| Crystal | Symmetry | System | Method | Result | experimental value |
|---|---|---|---|---|---|
| As3In5P2 | Cm, #8 | under an applied pressure of 6 GPa | GFN1-xTB (tight binding) | lowest ω_opt(Γ) (< 0 if imaginary) -28.76 cm-1 | - |
| CdHg2MgTe4 | Pm, #6 | - | DFT (PBEsol) | lowest ω_opt(Γ) (< 0 if imaginary) 18.51 cm-1 | - |
| Pb2GeSn | P3m1 | -2.4% biaxial strain in the (0001) plane, other dimensions held | PET-OMat-S (machine-learned potential) | lowest ω_opt(Γ) (< 0 if imaginary) 10.87 cm-1 | - |
| hexagonal Ga2S3 | P61 | +1% biaxial strain in the (11-20) plane | DFT (PBEsol) | lowest ω_opt(Γ) (< 0 if imaginary) 41.85 cm-1; relative permittivity ε_r (electronic contribution, averaged over directions) 6.233; zero-frequency electronic refractive index (directional average) 2.497 | unstrained Ga2S3 (γ, F-43m): electronic permittivity = 5.8 (298 K, infrared reflectivity) |
| Pb4STe3 | C2/m, #12 | - | DFT (PBEsol) | lowest ω_opt(Γ) (< 0 if imaginary) 33.98 cm-1 | - |
| Mg2Nb2Ti | I4/mmm, #139 | - | MACE-MPA-0 (machine-learned potential) | lowest ω_opt(Γ) (< 0 if imaginary) 65.80 cm-1 | - |
| At3Ga2 | I4_1/amd, #141 | under biaxial strain of +0.75% in the (110) plane | PET-MAD-S 1.6 (machine-learned potential) | lowest ω_opt(Γ) (< 0 if imaginary) -40.23 cm-1 | - |
| Au2CoRu | I-4m2, #119 | at the lattice parameters of RuRhAu2 | HSE06 hybrid DFT | lowest ω_opt(Γ) (< 0 if imaginary) 103.2 cm-1 | - |
| Fr2MoAgCl6 | Fm-3m | on the lattice of Fr2MoAgBr6 | r2SCAN meta-GGA | lowest ω_opt(Γ) (< 0 if imaginary) -26.54 cm-1 | - |
| Ta4W | I4/m, #87 | - | DFT (PBEsol) | lowest ω_opt(Γ) (< 0 if imaginary) 123.4 cm-1 | - |
| Ba4SrTe5 | R-3m, #166 | under uniaxial strain of +3.6% in the [0001] direction | DFT (PBEsol) | lowest ω_opt(Γ) (< 0 if imaginary) 34.21 cm-1 | - |
| FLaSe | P6_3/mmc, #194 | - | DFT (PBEsol) | lowest ω_opt(Γ) (< 0 if imaginary) 80.02 cm-1; directionally averaged lattice thermal conductivity κ_L at room temperature 5.147 W/m·K; κ_L (⊥ c, 300 K) 5.380 W/m·K; κ_L,c(300 K) 4.681 W/m·K; directionally averaged lattice thermal conductivity at room temperature without isotope scattering 5.269 W/m·K | - |